First-principles data

compound, case, method, remark, result
amorphous Ga-Zn oxide (Ga:Zn = 2:1), "O atom (bonded to 2 Ga and 1 Zn at 1.84 to 2.02 Å), defect-free, quenched sample 1", LAK on r2SCAN geometries, such values missed their lab check; a learned potential made the glass, NQCC C_Q for ¹⁷O 4.82 MHz
amorphous-phase InGaZnO₄, "O atom (neighbours Ga at 1.96 Å (which has 4 O), In at 2.12 Å (5 O), Zn at 2.16 Å (4 O), In at 2.23 Å (5 O); 2.07 Å from the defect) at an O vacancy holding one H (charge -1; as H on metal; the missing O was bonded to 1 In, 2 Ga and 1 Zn; nearest metals Ga at 1.8 Å, Ga at 2.1 Å, In at 2.3 Å, Zn at 2.4 Å and In at 3.7 Å)", LAK on r2SCAN geometries, "such values missed their lab check; a learned potential made the glass; metals trap two of the electrons, and in HSE06 such forms are almost never as stable as charge +1", NQCC C_Q for ¹⁷O -2.45 MHz; electric field gradient asymmetry parameter 0.56
amorphous Ga2O3, "O atom (bonded to 3 Ga at 1.82 to 1.91 Å) (the higher in coupling of 2 such), defect-free, quenched sample 2", r2SCAN with semicore states, such values missed their lab check; a learned potential made the glass, NQCC C_Q for ¹⁷O 5.15 MHz
amorphous In-Ga-Zn oxide (In:Ga:Zn = 1:3:2), "O atom (bonded to 2 Ga and 1 Zn; 3.28 Å from the defect) at interstitial H (charge +1; as a hydroxyl; nearest metals Ga at 2.4 Å, In at 2.7 Å, In at 2.7 Å, Ga at 3.0 Å and Zn at 3.3 Å)", r²SCAN, such values missed their lab check; a learned potential made the glass, NQCC C_Q for ¹⁷O 5.16 MHz; electric field gradient asymmetry parameter 0.44
a-InZnO (In:Zn = 1:2), "O atom (bonded to 2 In and 2 Zn; 3.22 Å from the defect) at interstitial H (charge -1; as a hydroxyl; nearest metals Zn at 2.5 Å, Zn at 2.5 Å, Zn at 2.7 Å, In at 2.9 Å and Zn at 3.1 Å)", HSE06 on r2SCAN geometries, "such values missed their lab check; a learned potential made the glass; it may ionize in a larger cell; metals trap two of the electrons, and in HSE06 such forms are almost never as stable as charge +1; includes a lasting rearrangement of the glass", NQCC C_Q for ¹⁷O -2.43 MHz
a-GaZnO (Ga:Zn = 1:5), "O atom (bonded to 1 Ga and 3 Zn at 1.88 to 2.28 Å), defect-free quenched configuration #1", LAK on r2SCAN geometries, such values missed their lab check; a learned potential made the glass, NQCC C_Q for ¹⁷O 3.21 MHz
amorphous In-Zn oxide (In:Zn = 1:1), "O atom (bonded to 2 In and 2 Zn; 2.68 Å from the defect) at an O vacancy (charge +2; the missing O was bonded to 1 In and 3 Zn; nearest metals Zn at 2.3 Å, Zn at 2.3 Å, Zn at 2.5 Å, In at 2.5 Å and Zn at 3.0 Å)", HSE06 on r2SCAN geometries, such values missed their lab check; a learned potential made the glass, NQCC C_Q for ¹⁷O -2.46 MHz
non-crystalline In–Ga–Zn oxide with [In]:[Ga]:[Zn] = 2:1:3, "O atom (bonded to 3 In and 1 Zn at 2.01 to 2.36 Å), defect-free quenched configuration #1", r2SCAN with semicore states, such values missed their lab check; a learned potential made the glass, NQCC C_Q for ¹⁷O 1.99 MHz
a-GaZnO (Ga:Zn = 5:1), "O atom (bonded to 3 Ga and 1 Zn; 2.53 Å from the defect) at an O vacancy holding one H (charge +1; as H on metal; the missing O was bonded to 3 Ga; nearest metals Ga at 1.8 Å, Ga at 2.2 Å, Ga at 2.4 Å, Ga at 3.3 Å and Ga at 3.5 Å)", r²SCAN, such values missed their lab check; a learned potential made the glass, NQCC C_Q for ¹⁷O 4.26 MHz; electric field gradient asymmetry parameter 0.58
amorphous In-Ga-Zn oxide (In:Ga:Zn = 5:1:6), "O atom (bonded to 3 In and 1 Zn; 3.32 Å from the defect) at interstitial H (charge -1; as H on metal; nearest metals Zn at 1.7 Å, Zn at 1.8 Å, In at 2.6 Å, In at 2.9 Å and Ga at 3.0 Å)", HSE06 on r2SCAN geometries, such values missed their lab check; a learned potential made the glass; usually not the lowest form at this charge, NQCC C_Q for ¹⁷O -2.64 MHz
a-InGaO (In:Ga = 3:1), "O atom (bonded to 4 In; 3.10 Å from the defect) at interstitial H (charge -1; as H on metal; nearest metals Ga at 1.5 Å, Ga at 3.0 Å, In at 3.0 Å, Ga at 3.1 Å and Ga at 3.2 Å)", r²SCAN, such values missed their lab check; a learned potential made the glass; usually not the lowest form at this charge, NQCC C_Q for ¹⁷O 4.03 MHz; electric field gradient asymmetry parameter 0.47
non-crystalline In–Ga–Zn oxide with [In]:[Ga]:[Zn] = 4:1:1, "O atom (bonded to 3 In and 1 Ga; 2.68 Å from the defect) at an O vacancy holding one H (charge +1; as H on metal; the missing O was bonded to 4 In; nearest metals In at 2.0 Å, In at 2.1 Å, In at 2.2 Å, In at 2.8 Å and In at 3.7 Å)", r²SCAN, such values missed their lab check; a learned potential made the glass, NQCC C_Q for ¹⁷O 2.05 MHz; electric field gradient asymmetry parameter 0.05
a-InZnO (In:Zn = 1:3), "O atom (bonded to 1 In and 2 Zn; 3.81 Å from the defect) at interstitial H (charge -1; as a hydroxyl; nearest metals Zn at 2.3 Å, Zn at 2.5 Å, Zn at 2.6 Å, In at 2.7 Å and Zn at 3.0 Å)", r²SCAN, "such values missed their lab check; a learned potential made the glass; it may ionize in a larger cell; metals trap two of the electrons, and in HSE06 such forms are almost never as stable as charge +1", NQCC C_Q for ¹⁷O 3.69 MHz; electric field gradient asymmetry parameter 0.56
a-InZnO (In:Zn = 1:5), "O atom (bonded to 1 In and 3 Zn at 1.96 to 2.13 Å) (the higher in coupling of 2 such), defect-free quenched configuration #2", LAK on r2SCAN geometries, such values missed their lab check; a learned potential made the glass, NQCC C_Q for ¹⁷O 1.74 MHz
non-crystalline In–Ga–Zn oxide with [In]:[Ga]:[Zn] = 2:2:1, "O atom (bonded to 1 In, 1 Ga and 2 Zn at 1.80 to 2.31 Å), defect-free quenched configuration #8", LAK on r2SCAN geometries, such values missed their lab check; a learned potential made the glass, NQCC C_Q for ¹⁷O -3.22 MHz
non-crystalline In–Ga–Zn oxide with [In]:[Ga]:[Zn] = 5:1:3, "O atom (bonded to 2 In and 1 Ga at 2.00 to 2.09 Å), defect-free quenched configuration #4", r2SCAN with semicore states, such values missed their lab check; a learned potential made the glass, NQCC C_Q for ¹⁷O 3.16 MHz
a-InZnO (In:Zn = 5:1), "O atom (bonded to 4 In at 2.12 to 2.35 Å), defect-free quenched configuration #2", HSE06 on r2SCAN geometries, such values missed their lab check; a learned potential made the glass, NQCC C_Q for ¹⁷O 2.71 MHz
amorphous In-Ga-Zn oxide (In:Ga:Zn = 1:3:6), "O atom (bonded to 4 Zn; 3.21 Å from the defect) at interstitial H (charge +1; as a hydroxyl; nearest metals Zn at 2.2 Å, Zn at 2.4 Å, Zn at 2.4 Å, Ga at 2.6 Å and Zn at 2.8 Å)", r²SCAN, "such values missed their lab check; a learned potential made the glass; includes a lasting rearrangement of the glass; the sign means little, as η is near 1", NQCC C_Q for ¹⁷O 2.20 MHz; electric field gradient asymmetry parameter 0.94
non-crystalline In–Ga–Zn oxide with [In]:[Ga]:[Zn] = 3:1:1, "O atom (bonded to 3 In at 2.07 to 2.15 Å), defect-free quenched configuration #3", LAK on r2SCAN geometries, such values missed their lab check; a learned potential made the glass, NQCC C_Q for ¹⁷O 4.65 MHz
non-crystalline In–Ga–Zn oxide with [In]:[Ga]:[Zn] = 1:1:2, "O atom (bonded to 1 Ga and 3 Zn; 2.71 Å from the defect) at interstitial H (charge -1; as a hydroxyl; nearest metals Zn at 2.3 Å, Zn at 2.4 Å, In at 2.5 Å, Ga at 2.6 Å and Ga at 2.8 Å)", HSE06 on r2SCAN geometries, "such values missed their lab check; a learned potential made the glass; it may ionize in a larger cell; metals trap two of the electrons, and in HSE06 such forms are almost never as stable as charge +1", NQCC C_Q for ¹⁷O -3.12 MHz
amorphous In-Ga-Zn oxide (In:Ga:Zn = 3:1:2), "O atom (bonded to 3 In and 1 Zn; 3.63 Å from the defect) at an O vacancy (charge +2; the missing O was bonded to 1 In and 3 Zn; nearest metals Zn at 2.2 Å, In at 2.3 Å, Zn at 2.5 Å, Zn at 2.5 Å and Zn at 3.4 Å)", HSE06 on r2SCAN geometries, such values missed their lab check; a learned potential made the glass, NQCC C_Q for ¹⁷O 1.57 MHz
amorphous In-Ga-Zn oxide (In:Ga:Zn = 2:1:1), "O atom (of a hydroxyl; neighbours Zn at 2.05 Å (which has 4 O), In at 2.23 Å (6 O), In at 2.25 Å (6 O); H at 0.979 Å; 0.98 Å from the defect) at interstitial H (charge -1; as a hydroxyl; nearest metals In at 2.6 Å, Zn at 2.6 Å, In at 2.6 Å, In at 2.6 Å and Zn at 2.7 Å)", LAK on r2SCAN geometries, "such values missed their lab check; a learned potential made the glass; it may ionize in a larger cell; metals trap two of the electrons, and in HSE06 such forms are almost never as stable as charge +1", NQCC C_Q for ¹⁷O -6.08 MHz; electric field gradient asymmetry parameter 0.29
a-InGaO (In:Ga = 1:2), "O atom (bonded to 3 Ga; to 1 In and 2 Ga without the defect; 2.37 Å from the defect) at an O vacancy holding two H (charge 0; as two H on metals; the missing O was bonded to 4 Ga; nearest metals Ga at 1.6 Å, Ga at 2.1 Å, Ga at 2.3 Å, Ga at 2.3 Å and Ga at 3.2 Å)", HSE06 on r2SCAN geometries, such values missed their lab check; a learned potential made the glass, NQCC C_Q for ¹⁷O -3.61 MHz
non-crystalline In–Ga–Zn oxide with [In]:[Ga]:[Zn] = 1:1:4, "O atom (neighbours Ga at 1.81 Å (which has 4 O), Zn at 1.94 Å (4 O), Ga at 1.98 Å (4 O); 2.94 Å from the defect) at an O vacancy (charge 0; the missing O was bonded to 1 In, 1 Ga and 2 Zn; nearest metals Ga at 1.6 Å, Zn at 1.7 Å, In at 2.4 Å, Zn at 2.6 Å and Zn at 3.3 Å)", r²SCAN, such values missed their lab check; a learned potential made the glass, NQCC C_Q for ¹⁷O 4.92 MHz; electric field gradient asymmetry parameter 0.33
non-crystalline In–Ga–Zn oxide with [In]:[Ga]:[Zn] = 1:2:1, "O atom (bonded to 2 In and 1 Ga; 2.39 Å from the defect) at interstitial H (charge -1; as a hydroxyl; nearest metals Ga at 2.4 Å, In at 2.5 Å, Ga at 3.0 Å, In at 3.3 Å and Ga at 3.3 Å)", HSE06 on r2SCAN geometries, "such values missed their lab check; a learned potential made the glass; metals trap two of the electrons, and in HSE06 such forms are almost never as stable as charge +1; includes a lasting rearrangement of the glass", NQCC C_Q for ¹⁷O 5.91 MHz
non-crystalline In–Ga–Zn oxide with [In]:[Ga]:[Zn] = 1:4:1, "O atom (bonded to 1 In, 1 Ga and 1 Zn; 3.32 Å from the defect) at interstitial H (charge +1; as a hydroxyl; nearest metals Ga at 2.4 Å, Ga at 2.6 Å, In at 2.6 Å, Ga at 2.8 Å and Ga at 2.9 Å)", HSE06 on r2SCAN geometries, such values missed their lab check; a learned potential made the glass; includes a lasting rearrangement of the glass, NQCC C_Q for ¹⁷O 5.44 MHz